FeZn5 (R32)
functional: DFT-PBEsol
remark: not the ground state
calculated band gap: 0.0 eV

rhombohedral Cu5Ge (R32)
functional: DFT-HSE06
density of states within about 0.2 eV of the Fermi level: 0.226 states/eV per atom

monoclinic Ga3TeSe2 (Cm), -1% (001) biaxial strain
functional: r2SCAN+D3(BJ)
remark: without LO-TO splitting
top optical phonon: 304 cm⁻¹

tetragonal MgB2GeN4 (I-42m)
functional: GW (G₀W₀@HSE06)
calculated band gap: 4.9 eV

orthorhombic ZrNbWPd (Immm), uniaxial strain ε = +2% along [010]
functional: DFT-r2SCAN
lowest optical phonon at the zone centre (negative if imaginary): 49.93 cm⁻¹

trigonal MoVS2Se2 (P3m1), pressurized to 2 GPa
functional: PBEsol+SOC
net moment: 0.1 μB per atom

monoclinic K2NaLiCu4Se4 (C2/m)
functional: DFT-HSE06
energy of formation: -0.8 eV per atom

trigonal ZrNb2Se4Te2 (P3m1)
functional: r2SCAN+D3(BJ)
energy of formation: -1.0 eV per atom

monoclinic Rb4K4Se3S (Pm)
functional: DFT-HSE06
mean distance from S to its 9 nearest neighbours: 3.427 Å
mean distance from Se to its 9 nearest neighbours: 3.481 Å

Al3PAs2 (P3m1), +0.8% biaxial strain in the (0001) plane
functional: PBEsol on HSE06 bands+SOC
electron mobility at 300 K (mean over directions): 460.6 cm²/(V s)
electron mobility at 300 K (in the strained plane, on average): 483.2 cm²/(V s)
electron mobility at 300 K (normal to the strained plane): 415.2 cm²/(V s)
hole mobility at 300 K (mean over directions): 169.8 cm²/(V s)
hole mobility at 300 K (in the strained plane, on average): 197.2 cm²/(V s)
hole mobility at 300 K (normal to the strained plane): 115.1 cm²/(V s)

tetragonal Na2ZnSiTe4 (I-4)
functional: DFT-r2SCAN
energy of formation: -0.6 eV per atom

tetragonal Sr3PbSe4 (P4/mmm)
functional: DFT-HSE06
calculated smallest direct gap: 1.801 eV
hole mass (harmonic mean over directions): 0.227 m_e

tetragonal W3Cr5 (P4/mmm), fixed V3Cr5 cell
functional: DFT-HSE06
density of states within about 0.2 eV of the Fermi level: 0.430 states/eV per atom

BaMgPd2 (R-3m)
functional: DFT-PBEsol
elastic Debye temperature: 213.8 K

tetragonal CdLa2N2 (I4/mmm)
functional: PET-MAD-S 1.6 (machine-learned potential)
remark: doubtful: it relaxed to a cell whose proportions differ from the given one's by over 8%
energy of formation: -1.1 eV per atom

cubic TiW3 (Fm-3m)
functional: revTPSS
density of states within about 0.2 eV of the Fermi level: 0.802 states/eV per atom
mean Fermi velocity: 5.717 10⁵ m/s

Mg4YSc3Ir2 (Amm2), -2.25% biaxial strain in the (010) plane
functional: PET-OMAD-S (machine-learned potential)
lowest optical phonon at the zone centre (negative if imaginary): 97.09 cm⁻¹

monoclinic WMo4 (C2/m)
functional: PET-OMAD-S (machine-learned potential)
volume: 15 Å³ per atom

Mo3S5Se (R3)
functional: vdW-DF2
calculated band gap: 0.7 eV

B1 MgSe, uniaxial strain ε = -3% along [111]
functional: DFT-PBEsol
energy relative to the unstrained cell: 6.547 meV/atom
uniaxial stress, positive in tension: -3.159 GPa

trigonal HfRuI6 (P-31m), -1.5% (0001) biaxial strain
functional: PET-MAD-S 1.6+D3(BJ) (machine-learned potential)
energy relative to the unstrained cell: 1.694 meV/atom
mean in-plane stress, positive in tension: -0.551 GPa

MgS (F-43m)
functional: DFT-PBEsol
density: 2.077 g/cm³
mean distance to the nearest neighbour: 2.446 Å
lattice constant a: 5.649 Å
mean distance from the Mg site to its 4 nearest neighbours: 2.446 Å
observed: a = 5.62 Å (zincblende); MgS (cubic, Fm-3m): density 2.68 g/cm³ (298 K)

trigonal RbAu3Se2 (P-3m1)
functional: MS2
calculated band gap: 1.8 eV

rhombohedral Ga4PN3 (R3m)
functional: DFT-r2SCAN
density: 5.479 g/cm³
mean distance to the nearest neighbour: 1.991 Å
lattice constant a: 3.335 Å
lattice constant c: 33.22 Å
mean distance from the N site to its 4 nearest neighbours: 1.999 Å

monoclinic RbTlAu2Te2 (C2/m)
functional: DFT-r2SCAN
volume: 32 Å³ per atom

orthorhombic Y2Au2Te (Amm2)
functional: DFT-PBEsol
remark: doubtful
lattice constant a: 7.136 Å
lattice constant b: 4.561 Å
lattice constant c: 7.902 Å

trigonal TaNbSi2C4 (P3m1), (10-10) biaxial strain, ε∥ = -4.5%, ε⊥ = 0
functional: HSE12s
remark: doubtful
density of states within about 0.2 eV of the Fermi level: 0.257 states/eV per atom

tetragonal BSi2P (I-42d)
functional: DFT-r2SCAN
remark: without LO-TO splitting
top optical phonon: 765 cm⁻¹

tetragonal CdSiP2 (I-42d), (100) biaxial strain, ε∥ = +2%, ε⊥ = 0
functional: DFT-PBEsol
static permittivity: 14

tetragonal Ir2AuZn3 (P4/mmm)
functional: DFT-HSE06
volume: 14 Å³ per atom

rhombohedral HgCd4SeTe4 (R3m)
functional: DFT-r2SCAN
hole mass (harmonic mean over directions): 0.129 m_e

tetragonal V2MoCu (P4/mmm)
functional: MACE-MPA-0 (machine-learned potential)
shear modulus (Hill average): 69.08 GPa
Young's modulus (Hill average): 184.1 GPa
elastic constant C11: 279.4 GPa
elastic constant C12: 103.7 GPa
elastic constant C13: 159.9 GPa
elastic constant C33: 241.1 GPa